{"formula": "ZrReS4", "sg": "C2/m, no. 12", "xc": "r2SCAN+rVV10", "a [angstrom]": 11.85, "cell parameter along the b axis [angstrom]": 6.744, "unit-cell parameter c [angstrom]": 6.331, "D_calc [g/cm^3]": 5.592, "mean distance to the closest neighbouring atom [angstrom]": 2.427, "angle between the a and c axes of the conventional cell [deg]": 107.7}
{"formula": "Ni2In3", "sg": "P-3m1, no. 164", "case": "Er-for-In substitution (11-fold site), substituted fraction x = 1/18", "xc": "DFT-PBEsol", "a [angstrom]": 4.359, "unit-cell parameter c [angstrom]": 5.335, "mean distance between the dopant and its 11 nearest neighbours [angstrom]": 2.942, "relative variation of the volume per atom [%]": 1.355}
{"formula": "V10Mo", "sg": "C2/m", "xc": "DFT-r2SCAN", "a [angstrom]": 12.40, "cell parameter along the b axis [angstrom]": 4.251, "unit-cell parameter c [angstrom]": 6.498, "D_calc [g/cm^3]": 6.793, "mean distance to the closest neighbouring atom [angstrom]": 2.543, "angle between the a and c axes of the conventional cell [deg]": 120.2}
{"formula": "Ga2Si2O7", "sg": "C2/m, no. 12", "xc": "DFT-r2SCAN", "a [angstrom]": 6.263, "cell parameter along the b axis [angstrom]": 8.101, "unit-cell parameter c [angstrom]": 4.669}